Calculated properties

Crystal & Case & Method & Remark & Result \\
\hline
aqueous reaction H2O + C6H10O3Si2 (SMILES O[Si](O)(O[SiH3])c1ccccc1) → SiH3(OH) + C6H8O3Si (SMILES O[Si](O)(O)c1ccccc1) & pure water as a continuum only, non-dissociated solutes at 1 mol/L & r2SCAN-D4/SMD//B3LYP-D4 & checked against only a few measurements & Gibbs free energy of reaction at 25 °C 4.7 kJ mol⁻¹ \\
reaction of B(NH$_{2}$)$_{2}$(NHB(NH$_{2}$)$_{2}$) with H$_{2}$O in water to form B(NH$_{2}$)$_{3}$ and B(OH)(NH$_{2}$)$_{2}$ & pure water as a continuum only, non-dissociated solutes at 1 mol/L & LC-ωPBE-D3(BJ)/SMD//B3LYP-D4 & checked against only a few measurements & Gibbs free energy of reaction at 25 °C -47.4 kJ mol⁻¹ \\
formation of SiH$_{2}$(OH)(ONH$_{2}$) and SbH$_{3}$ from NH$_{2}$OH and SiH$_{2}$(OH)(SbH$_{2}$) in aqueous solution & pure water as a continuum only, non-dissociated solutes at 1 mol/L & r2SCAN-D4/SMD//B3LYP-D4 & checked against only a few measurements & Gibbs free energy of reaction at 25 °C -70.4 kJ mol⁻¹ \\
the aqueous reaction SiF3(SbH2) + H2O2 → SiF3(OSbH2) + H2O & undissociated molecules at 1 mol/L in pure water, no explicit solvent & DLPNO-CCSD(T)/CBS//B3LYP-D4 plus ωB97M-V/SMD solvation & checked against only a few measurements & Gibbs free energy of reaction at 25 °C -445.4 kJ mol⁻¹ \\
aqueous reaction H10F2N4Si4 (SMILES F[Si]1(F)N[SiH2]N[SiH2]N[SiH2]N1) + H3PO4 → SiF2(OP(O)(OH)2)(NHSiH2NHSiH2NHSiH2NH2) & pure water as a continuum only, non-dissociated solutes at 1 mol/L & PBE0-D3(BJ)/SMD//B3LYP-D4 & checked against only a few measurements & Gibbs free energy of reaction at 25 °C -43.5 kJ mol⁻¹ \\
the aqueous reaction HF + SiF3(SiH(SiH3)2) → SiF4 + SiH2(SiH3)2 & undissociated molecules at 1 mol/L in pure water, no explicit solvent & r2SCAN-D4/SMD//B3LYP-D4 & checked against only a few measurements; the continuum hydrates HF too weakly & Gibbs free energy of reaction at 25 °C -124.6 kJ mol⁻¹ \\
formation of Si(OH)$_{4}$ and SiH$_{3}$(PH$_{2}$) from H$_{2}$O and Si(OH)$_{3}$(SiH$_{2}$PH$_{2}$) in aqueous solution & pure water as a continuum only, non-dissociated solutes at 1 mol/L & r2SCAN-D4/SMD//B3LYP-D4 & checked against only a few measurements & Gibbs free energy of reaction at 25 °C -120.9 kJ mol⁻¹ \\
formation of H$_{2}$O and Zn(OH)(OSeH)(H$_{2}$O)$_{2}$ from H$_{2}$O$_{2}$ and Zn(OH)(SeH)(H$_{2}$O)$_{2}$ in aqueous solution & pure water as a continuum only, non-dissociated solutes at 1 mol/L & ωB97M-V/C-PCM//B3LYP-D4 & checked against only a few measurements & Gibbs free energy of reaction at 25 °C -141.1 kJ mol⁻¹ \\
the aqueous reaction Si(OH)3(OC(O)(CH3)) + HF → CH3COOH + SiF(OH)3 & undissociated molecules at 1 mol/L in pure water, no explicit solvent & ωB97M-V/C-PCM//B3LYP-D4 & checked against only a few measurements & Gibbs free energy of reaction at 25 °C -55.1 kJ mol⁻¹ \\
reaction between H$_{2}$O$_{2}$ and In(OH)$_{2}$(OInF$_{2}$(H$_{2}$O))(H$_{2}$O) in water yielding InF$_{2}$(OOH)(H$_{2}$O) and In(OH)$_{3}$(H$_{2}$O) & pure water as a continuum only, non-dissociated solutes at 1 mol/L & PBE0-D3(BJ)/SMD//B3LYP-D4 & checked against only a few measurements & Gibbs free energy of reaction at 25 °C 57.9 kJ mol⁻¹ \\
aqueous reaction H2O + Si(OH)3(Si(OH)3) → SiH(OH)3 + Si(OH)4 & pure water as a continuum only, non-dissociated solutes at 1 mol/L & DLPNO-CCSD(T)/CBS//B3LYP-D4 plus ωB97M-V/SMD solvation & checked against only a few measurements & Gibbs free energy of reaction at 25 °C -141.4 kJ mol⁻¹ \\
formation of CH$_{3}$COOH and SiH(OH)$_{2}$(GeH$_{3}$) from CH$_{3}$C(O)OOH and SiH$_{2}$(OH)(GeH$_{3}$) in aqueous solution & pure water as a continuum only, non-dissociated solutes at 1 mol/L & ωB97M-V/SMD//B3LYP-D4 & checked against only a few measurements & Gibbs free energy of reaction at 25 °C -441.1 kJ mol⁻¹; reaction energy (electronic, no ZPE or thermal corrections) -450.4 kJ mol⁻¹ \\
reaction of Ta(O)(OH)$_{2}$(NHTa(O)(OH)$_{2}$) with H$_{2}$O in water to yield Ta(O)(OH)$_{2}$(NH$_{2}$) and Ta(O)(OH)$_{3}$ & pure water as a continuum only, non-dissociated solutes at 1 mol/L & ωB97M-V/C-PCM//B3LYP-D4 & checked against only a few measurements & Gibbs free energy of reaction at 25 °C -50.9 kJ mol⁻¹ \\
formation of HCl and SiF(SiH$_{3}$)$_{2}$(OSiH$_{3}$) from SiF(SiH$_{3}$)$_{3}$ and HOCl in aqueous solution & pure water as a continuum only, non-dissociated solutes at 1 mol/L & LC-ωPBE-D3(BJ)/SMD//B3LYP-D4 & checked against only a few measurements & Gibbs free energy of reaction at 25 °C -425.8 kJ mol⁻¹ \\
formation of SeH(GeH$_{3}$) and GeH$_{2}$Br(OH) from HBr and Se(GeH$_{3}$)(GeH$_{2}$OH) in aqueous solution & pure water as a continuum only, non-dissociated solutes at 1 mol/L & PBE0-D3(BJ)/SMD//B3LYP-D4 & checked against only a few measurements & Gibbs free energy of reaction at 25 °C -27.8 kJ mol⁻¹ \\
the aqueous reaction HOCl + Ge(GeH3)4 → HCl + Ge(GeH3)3(OGeH3) & undissociated molecules at 1 mol/L in pure water, no explicit solvent & ωB97M-V/SMD//B3LYP-D4 & checked against only a few measurements & Gibbs free energy of reaction at 25 °C -244.1 kJ mol⁻¹; reaction energy (electronic, no ZPE or thermal corrections) -245.5 kJ mol⁻¹ \\